crystal, space group, case, functional, calculated minimum vertical band gap [eV]
Sc₂Se₂Te, -, two-dimensional (2D) nanosheet, hybrid DFT (HSE06), 1.843
ordered Hg₀.₃₇₅Zn₀.₆₂₅S, Pm, under uniaxial strain of +1% in the [010] direction, DFT-LDA, 0.721
rhombohedral tetraaluminium tricarbide, R3̄m, +1.5% biaxial strain parallel to (0001), hybrid DFT (HSE06), 2.870
NaSr2AsI2, P-6m2, -, DFT (PBEsol), 0.844
ordered BaZr₀.₅Ti₀.₅O₃, P4/mmm, -, DFT (r2SCAN), 2.373
Pb₃Ti₂SnO₉, P4mm, -, HSE03, 3.343
Cd6S5Se, P3m1, -, HSE06@PBE, 1.626
layered α-lithium aluminium oxide, -, under uniaxial strain of -0.5% in the [0001] direction, GW (G0W0@PBE), 9.412